Computed values

## In7NAs6 [R3m]
r²SCAN results
V/N: 26.6 Å³/atom

## CdSe (cadmium(II) selenide) [Fm-3m], strained +1.8% in shear between [110] and [001]
HSEsol results
remark: doubtful
calculated smallest direct gap: 1.819 eV
expt.: unstrained CdSe (P63mc): band gap = 1.74 eV (300 K)

## IrNaS2 [P-3m1]
GGA-PBEsol results
Debye characteristic temperature from elastic data: 316.1 K

## Ni3Pt2Co3 [R-3m]
AM05 results
remark: doubtful: it includes the strain energy of another functional's geometry
formation energy from the elements: 0.12 eV atom⁻¹

## HfSc5Ru8In2 [P2/m]
GGA-PBEsol results
Debye characteristic temperature from elastic data: 370.6 K

## CoNiP [P4/nmm]
WC results
density of electronic states g(E) within roughly 0.2 eV on either side of the Fermi level: 0.207 states/eV per atom

## Na2SeO4 (disodium selenate) [Cmcm], [010] axis strained uniaxially by -0.75%
LDA results
hole effective mass (harmonic mean over directions): 3.008 m0

## SnV2ZrSe8 [P-3m1], spin-paired calculation
r2SCAN+D3(BJ) results
density of electronic states g(E) within roughly 0.4 eV on either side of the Fermi level: 0.561 states/eV per atom
total energy referenced to the ferromagnetically initialised calculation: 341.8 meV per V atom

## OsBaF6 [R-3m]
r2SCAN+D3(BJ)-ATM results
maximum local spin moment: 1.209 μB

## RhV4Nb [F-43m], [001] axis strained uniaxially by +3%
LDA results
calculated band gap: 0.00 eV

## NiPtCo2 [Pmmm]
LDA results
density of electronic states g(E) within roughly 0.2 eV on either side of the Fermi level: 1.131 states/eV per atom
avg. Fermi velocity vF: 2.781 10⁵ m/s
spin polarisation of the electronic states near the Fermi level: -66.67 %
polycrystalline shear modulus in the Voigt-Reuss-Hill approximation: 130.5 GPa
polycrystalline Young's modulus (Hill): 337.1 GPa
maximum local spin moment: 1.683 μB

## Cr8Co [I4/mmm]
SevenNet-l3i5 (machine-learned potential) results
V/N: 11.5 Å³/atom

## AlKSe2 [I-42d]
r²SCAN results
CBM effective mass: 0.28 m0

## SnLa2SrO6 [R3], R3 ordering, 67% unlike pairs
HSE06 results
remark: doubtful: a label or description may not fit the structure that was computed
a: 6.097 Å
unit-cell edge length c: 14.48 Å
density ρ: 6.200 g/cm³
mean nearest-neighbor separation: 2.180 Å

## Zn4Au4ScYSr2 [C2/m]
r²SCAN results
a: 17.00 Å
b-axis length: 4.512 Å
unit-cell edge length c: 7.833 Å
density ρ: 8.460 g/cm³
mean nearest-neighbor separation: 2.789 Å
conventional unit cell angle β: 117.4 deg

## RhV3Hf2 [R-3m]
HSE06 results
bulk modulus: 191 GPa